Crystal & Space group & Method & Result \\
\hline
Sr6Bi2AsP & P21/c & r²SCAN+rVV10 & average atomic basin volume of strontium from Bader analysis 23.5 Å^3; average atomic basin volume of bismuth from Bader analysis 70.4 Å^3; average atomic basin volume of arsenic from Bader analysis 48.5 Å^3; average atomic basin volume of phosphorus from Bader analysis 45.3 Å^3 \\
Sr2ZnSi & Amm2 & DFT (r2SCAN) & ρλ figure of merit along the worst transport axis 54.8 ×10⁻¹⁶ Ω m²; degree of spin polarization of the current 26 % \\
Ta4FeGa & P4/mcc & DFT (r2SCAN) & distance between nearest iron atoms 2.50 Å; distance between nearest gallium atoms 2.50 Å; dNN(Ta–Fe) 2.60 Å \\
ScMnFeGe2 & I-4m2 & DFT (r2SCAN) & distance between nearest germanium atoms 2.40 Å; dNN(Fe–Ge) 2.44 Å; dNN(Mn–Ge) 2.44 Å; dNN(Sc–Ge) 2.94 Å \\